First-principles data

r²SCAN+rVV10 predicts that a freestanding sheet of Sc<sub>5</sub>Cl<sub>8</sub> (scandium chloride) (C2/m) (2-layer) has a work function φ of 3.45 eV. rev-vdW-DF2 predicts that the (100) surface of LaPd2Sb2 (P4/nmm) (9.3 Å film) has a work function φ of 4.25 eV. r2SCAN predicts that the (100) face of RuB<sub>2</sub> (ruthenium boride) (Pmmn) (film thickness 5.7 Å) has a work function φ of 5.07 eV. RPBE gives the (110) face of TiMoSi<sub>4</sub> (titanium molybdenum silicide) (F222) (film thickness 8.2 Å) a work function φ of 4.14 eV.